1. amorphous InGaZnO4, In atom (with a share of the trapped electrons; neighbours O at 2.14, 2.32, 2.46 and 2.47 Å; nearest metal Zn at 3.04 Å; 2.65 Å from the defect) at interstitial H (charge -1; as a hydroxyl; nearest metals Zn at 2.3 Å, Zn at 2.5 Å, Zn at 2.6 Å, In at 2.7 Å and Ga at 3.3 Å): LAK on r2SCAN geometries (remark: such values missed their lab check, which had only other elements; a learned potential made the glass; it may ionize in a larger cell; metals trap two of the electrons, and in HSE06 such forms are almost never as stable as charge +1) quadrupole coupling C_Q of ¹¹⁵In -423 MHz, field-gradient asymmetry η 0.53